Simulation summary

Q: What does r2SCAN meta-GGA give for Nb3ScNa6Si6O24 in P1, triclinic?
A: The shear modulus of elasticity is 60 GPa and the E-modulus is 150 GPa.

Task: estimate the r2SCAN meta-GGA result for Zn7PdGe8As12P4 in P1, triclinic.
Answer: shear modulus of elasticity 31 GPa and E-modulus 82 GPa

Task: estimate the r2SCAN meta-GGA result for TcBe3 in P4/mmm.
Answer: shear modulus of elasticity 106 GPa and E-modulus 267 GPa

Task: estimate the r2SCAN+rVV10 result for BeMgSi2P4 in I-42m, tetragonal.
Answer: shear modulus of elasticity 53 GPa and E-modulus 132 GPa